Computed values

At the DFT (r2SCAN) level, MgAl4As4 (P-3m1) shows a formation energy per atom of -0.50 eV per atom.